Simulation summary

| formula | space group | case | method | remark | result |
|---|---|---|---|---|---|
| Mo₅Si₃ | I4/mcm, No. 140 | one excess Mo atom, kick-out configuration on an Si site | r2SCAN + dilute-defect thermodynamics | not checked against measurements | effective formation energy at low temperature (stoichiometric crystal) 5.73 eV |
| TaF₅ on a Si(100)-(2×1) slab whose dimer atoms each carry one Cl | - | coverage 0.85 per nm², reacted: TaF5Cl (with Cl from the surface, on Si) | HSE06-D3//r2SCAN+rVV10 | not checked against measurements; counts from the monomer, though the vapour can be largely dimers; other products may be lower | reactive adsorption energy from the gas (negative if exothermic) -0.36 eV |